First-principles data

Calculations on Nb3Cr2ScO12 (space group P2/c) with PBEsol+U (remark: without LO-TO splitting) yield a top zone-centre optical mode of 824 cm⁻¹.
With Meep, on r2SCAN with the gap of G0W0@r2SCAN, we obtain for half-Heusler SnPtHf (gap: G0W0, wavelength: 365, period: 100, width: 30, height: 150) a wire grid polarizer contrast ratio at 365 nm of 48.8 dB and a 365 nm transmittance as a wire-grid polarizer of 58 %.
With r²SCAN, we obtain for O1-CoO2 (space group P-3m1) a calculated density of 4.92 g/cm³ and a cohesive energy (E_coh) of 4.47 eV atom⁻¹.
With r²SCAN, we obtain for Ga4Mg7Ba2K2F24(111) (space group Fd-3m) (remark: may be polar) a surface energy per unit area of 0.61 J/m^2.
With r2SCAN, for the best-conducting or the mean polarisation, we obtain for Zr5Al4 (space group P63/mcm) (remark: above a zero of ε1 at 1.29 eV that is too damped to count) a lowest plasmon resonance energy (max-conductivity or avg. polarization) of 16.02 eV.
Calculations on NiS (space group Fm-3m) with r2SCAN, Reuss's bound at 300 K yield a bulk modulus in the Reuss approximation at T = 300 K from the r2SCAN meta-GGA of 40.5 GPa. Experiment gives NiS (phase not stated) a bulk modulus of 156 GPa.
With r²SCAN, we obtain for Ni28Nb4Ta5(20-3) (space group C2/m) (NSP calculation) an electron work function of 4.33 eV.
With r2SCAN with the gap of HSE06, with independent particles, we obtain for Ca2TeBr2 (space group R3m) a k (film, λ = 193 nm) of 1.18 and a n_film(193 nm) of 2.42.
Calculations on TaAs4O8F (space group P4mm) with HSE yield an εs of 7.5.
With Boltzmann equation in PET-MAD, on a structure that the potential relaxed and DFT didn't, we obtain for LaCuO2 (space group R-3m) (temperature: 300, grain: 20) a mean phonon thermal conductivity κph at 300 K and 20 nm grain size from the Boltzmann transport equation with a machine-learned interatomic potential of 3.39 W/mK.
Calculations on Cd3InGa2As3S3 (space group Pmm2) with r²SCAN yield an average volume per atom of 24.9 A^3/atom.
With r²SCAN, we obtain for the (01-11) surface of PtB (space group P-3m1) an electron work function of 5.05 eV.
Calculations on AlMgBi2La2Sr5O9 (space group Cmmm) with r²SCAN yield a bulk elastic modulus of 62 GPa.
Calculations on LiCs2AsO3(100) (space group P2_1/m) with r²SCAN yield a surface energy per unit area of 0.15 J/m^2.
Calculations on GaZn2O2N (space group P6_3mc) with HSE yield a ΔHf of -1.21 eV atom⁻¹.
Calculations on Re3W6Ti (space group R-3m) with r²SCAN yield an average interband ε2 from 800 to 2500 nm of 76.2, a ⟨σ_abs⟩/V over the 700–1350 nm band for a small sphere in H₂O of 4.6 μm² per μm³ and a ⟨σ_abs⟩/V over the 400–700 nm band for a small sphere in H₂O of 9.7 μm² per μm³.
Calculations on SnIn3Cu2 (space group R3m) with r²SCAN yield an average volume per atom of 21.1 A^3/atom.
Calculations on SnTi2Al2Si2O13 (space group P312) (temperature: 300) with Boltzmann equation in r2SCAN yield a κl,avg at T = 300 K (r²SCAN) of 14.4 W/mK, a smallest eigenvalue of the κL tensor at 300 K (r2SCAN-BTE) of 10.84 W/mK, a max-to-min anisotropy ratio of the phonon thermal conductivity at 300 K from r²SCAN BTE calculations of 1.50, an average frequency-normalised phonon linewidth at 300 K (Boltzmann transport, r2SCAN) of 1.10 % and a fraction of the phonon thermal conductivity carried by interband tunneling at 300 K (r2SCAN BTE) of 3.00 %.
Calculations on Ti8C7 (space group Fm-3m) with r²SCAN yield a magnetization M of 0.00 μB per atom.
Calculations on Zn2CaAs2 (space group P-3m1) with HSE yield a calculated Eg of 1.28 eV.
With r2SCAN0, we obtain for HfRb2O3 (space group P2_1/m) a calculated smallest direct band-gap energy Eg,dir of 5.32 eV, a calculated density of 4.67 g/cm³ and a formation energy ΔEcp relative to the most competing phases of 127 meV/atom.
With linear response in r2SCAN, we obtain for Ru3Ti3AsP2 (space group P3) (spin-orbit: if heavy) a r2SCAN electron-phonon coupling constant λ including any spin-orbit correction of 1.99.
Calculations on Re3MoB4 (space group P-6m2) with r²SCAN yield a ΔHf of -0.26 eV atom⁻¹.
With HSE, we obtain for Mg2TaN3 (space group C2/m) a calculated Eg of 2.15 eV.